crystal & symmetry & system & theory & remark & result \\
\hline
211 MAX phase vanadium aluminum carbide & - & Cr dopant on an Al site (Cr_Al), 12.5% Cr-doped & DFT-PBEsol & doubtful & net spin magnetization integrated over the cell 0.957 μB; highest spin magnetic moment among all atomic sites 1.666 μB \\
monoclinic zinc tungstate & - & Re dopant on a Zn site (ReZn), on 1 of 4 sublattice sites & DFT-r2SCAN & - & net spin magnetization integrated over the cell 1.001 μB; highest spin magnetic moment among all atomic sites 1.561 μB \\
Sr2B2S5 & P1 & neutral vacant Sr site (VSr) (10-fold site), 36 atoms per supercell & DFT-r2SCAN & doubtful & net spin magnetization integrated over the cell 2 μB; highest spin magnetic moment among all atomic sites 0.249 μB \\
Sc7AlN8 & P2/m & neutral vacant Sc site (VSc) (site 2 of 5), 32 atoms per supercell & DFT-PBEsol & doubtful & net spin magnetization integrated over the cell 0.226 μB; highest spin magnetic moment among all atomic sites 0.035 μB \\
K2LaO6I & Fm-3m & N dopant on an O site (NO), 16.7% N-doped & PBEsol+SOC & - & net spin magnetization integrated over the cell 1 μB; highest spin magnetic moment among all atomic sites 0.509 μB; maximum absolute local orbital moment 0.014 μB \\
InSbO3 & R3m & Ge substituting for Sb, 1 in 7 & r²SCAN+rVV10 & - & net spin magnetization integrated over the cell 1 μB; highest spin magnetic moment among all atomic sites 0.155 μB \\
Sc2MnS4 & C2/m & Au substituting for Mn, 1 in 4 & LC-ωPBE & - & net spin magnetization integrated over the cell 4 μB; highest spin magnetic moment among all atomic sites 4.552 μB \\
BaTiAs2O8 & P-3 & neutral Ti antisite on the As site (TiAs), 36 atoms per supercell & DFT-r2SCAN & - & net spin magnetization integrated over the cell 1 μB; highest spin magnetic moment among all atomic sites 0.154 μB \\
BaTl2Cr2O8 & R-3m & neutral interstitial Ba (Ba_i), 26 atoms per supercell & optB86b-vdW & - & net spin magnetization integrated over the cell 2 μB; highest spin magnetic moment among all atomic sites 0.785 μB \\
SrCuSF & P4/nmm & As dopant on a S site (AsS), on 1 of 8 sublattice sites & DFT-r2SCAN & doubtful & net spin magnetization integrated over the cell 0.333 μB; highest spin magnetic moment among all atomic sites 0.054 μB \\
CsScTl2Cl6 & R3 & neutral vacant Cl site (VCl) (site 1 of 2), 30 atoms per supercell & EV93 & - & net spin magnetization integrated over the cell 1.002 μB; highest spin magnetic moment among all atomic sites 0.158 μB \\
SrBi2HfO6 & R3 & neutral Li interstitial, 30-atom cell & optPBE-vdW & - & net spin magnetization integrated over the cell 1 μB; highest spin magnetic moment among all atomic sites 0.379 μB \\
h-lithium manganese borate & - & neutral vacant O site (VO) (site 1 of 3), 36 atoms per supercell & DFT-PBEsol & not the ground state & net spin magnetization integrated over the cell 30 μB; highest spin magnetic moment among all atomic sites 4.159 μB \\
CuHg2GaSe4 & I-42m & neutral Cu antisite on the Ga site (CuGa), 32 atoms per supercell & DFT-PBEsol & doubtful: the moment doesn't fit the electron count, so bands are partly filled on this k-mesh & net spin magnetization integrated over the cell 0.505 μB; highest spin magnetic moment among all atomic sites 0.051 μB \\
Mg3HgZn4Te8 & P3m1 & neutral vacant Zn site (VZn) (site 1 of 4), 48 atoms per supercell & AM05 & doubtful: the moment doesn't fit the electron count, so bands are partly filled on this k-mesh & net spin magnetization integrated over the cell 1.359 μB; highest spin magnetic moment among all atomic sites 0.264 μB \\
6H-SiC & P63mc & Mn substituting for Si (site 3 of 3), 1 in 24 & DD-RSH-CAM & - & net spin magnetization integrated over the cell 3 μB; highest spin magnetic moment among all atomic sites 3.652 μB \\
AgCuF6 & R-3 & Au dopant on a Cu site (AuCu), on 1 of 4 sublattice sites & DFT-PBEsol & - & net spin magnetization integrated over the cell 2 μB \\
Mg3HgSe4 & P-43m & Tl substituting for Hg, 1 in 4 & r²SCAN+D4 & - & net spin magnetization integrated over the cell 0.926 μB; highest spin magnetic moment among all atomic sites 0.186 μB \\
Ge3Si5 & I-42m & neutral vacant Si site (VSi) (next to 3 Ge and 1 Si), 64 atoms per supercell & DFT-PBEsol & doubtful & net spin magnetization integrated over the cell 0.179 μB; highest spin magnetic moment among all atomic sites 0.025 μB \\
Sc4NiIn3 & P4/mmm & Pb dopant on an In site (PbIn) (site 1 of 2), on 1 of 12 sublattice sites & DFT-r2SCAN & doubtful & net spin magnetization integrated over the cell 4.537 μB \\
In8PAs3Sb4 & Pmm2 & Mg dopant on an In site (MgIn) (site 8 of 8), on 1 of 16 sublattice sites & GAM & doubtful & net spin magnetization integrated over the cell 0.116 μB; highest spin magnetic moment among all atomic sites 0.017 μB \\
wolframite-type magnesium molybdate & - & Zr dopant on a Mo site (ZrMo), 12.5% Zr-doped & HLE17 & - & net spin magnetization integrated over the cell 1.97 μB; highest spin magnetic moment among all atomic sites 0.441 μB \\
6H-ZnS & P63mc & neutral Zn vacancy (site 1 of 3), 36-atom cell & DFT-r2SCAN & doubtful: the moment doesn't fit the electron count, so bands are partly filled on this k-mesh & net spin magnetization integrated over the cell 1.016 μB; highest spin magnetic moment among all atomic sites 0.142 μB \\
Ga4Se3S & C2/m & P substituting for S, 1 in 4 & r²SCAN+D3(BJ) & doubtful: the moment doesn't fit the electron count, so bands are partly filled on this k-mesh & net spin magnetization integrated over the cell 0.562 μB; highest spin magnetic moment among all atomic sites 0.136 μB \\